WC run on SnBiSe3(010) surface (P2_1/m), d_slab = 6.0 Å finished: density of electronic states g(E) within roughly 0.2 eV on either side of the Fermi level = 0.329 states/eV per atom
PET-MAD-S 1.6 (machine-learned potential) run on In4TeSe2S, sheet finished: mixing energy relative to isostructural In4Se3S and In4Te3S sheets = 1.334 meV/atom
HISS run on V4N3(100) surface (I4/mmm), d_slab = 6.1 Å finished: theoretical energy band gap = 0.0 eV
DFT-PBEsol run on SrBiO2Cl (P21/m), (010) surface, 6.3 Å film finished: surface energy σ = 0.5 J/m^2
DFT-PBEsol run on RhAg7 (Fm-3m) finished: density of electronic states g(E) within roughly 0.4 eV on either side of the Fermi level = 0.449 states/eV per atom, Voigt–Reuss–Hill shear modulus = 36.61 GPa, Young's modulus (Voigt–Reuss–Hill average) = 100.7 GPa, c11 = 159.8 GPa, c12 = 121.7 GPa, c44 = 56.64 GPa
DFT (LDA) run on CaMgSbI, Bi replacing Ca in a sheet, 1 of 8 replaced (remark: doubtful) finished: net magnetic moment of the simulation cell (spin only) = 0.461 Bohr magnetons, maximum local spin moment = 0.090 Bohr magnetons
DFT-PBEsol run on TiWCo5RuAl4 (Pmmm) finished: cell volume per atom = 12 Å³/atom
PET-OMAD-S (machine-learned potential) run on Sc6Sb5Se (C2/m) finished: lowest zone-centre optic mode frequency (negative when imaginary) = 60.75 cm^-1